| Formula | Case | Functional | Remark | Result |
|---|---|---|---|---|
| O vacancy with 2 La in place of 2 Hf beside it near the interface of monoclinic HfO2(001) on amorphous SiO2 | 0.7 Å from interface 1, on the monoclinic HfO2 side | HSE | one site in one model; one charge is only metastable; this method missed its lab check | transition level above valence band of monoclinic HfO2 (-2/-3) 5.91 eV |
| product complex of the gas-phase protolysis Rh(acac)(cod) + HI → Rh(cod)I + Hacac | singlet; Hacac: acetylacetone (enol), acac: acetylacetonate, cod: 1,5-cyclooctadiene | ωB97X-D3(BJ) | - | H-O distance (bond that the reaction forms) 1.00 Å; H-O Mayer bond order (bond that the reaction forms) 0.90 |
| clean anatase TiO2(101) surface | C atom (in C3H9Si; bonded to 3 H and Si; one of 3 alike) of the adsorbed product of the step SiMe3(NMe2) → SiMe3* + NMe2*, adsorbed at an areal density of 0.86/nm² | PBEsol ΔSCF on r²SCAN+rVV10 geometries | its lab check passed, but had no case like this; the product may have lower forms | core-level C 1s binding energy (from the vacuum level of the adsorbate-free surface, calibrated to one measured line) 289.55 eV |
| Mo(110)-(2×1) with 0.5 ML of O in threefold hollow sites | surface O atom (bonded to 3 Mo, and to Al of the adsorbate; 0.1 Å above the adsorbate-free surface's top heavy atom) beside intact adsorbed AlMe3, adsorbed at an areal density of 0.89/nm² | r²SCAN ΔSCF on r²SCAN+rVV10 geometries | its lab check passed, but had no case like this; at best metastable, as a reacted form is lower | core-level O 1s binding energy (from the Fermi level, calibrated to one measured line) 530.79 eV |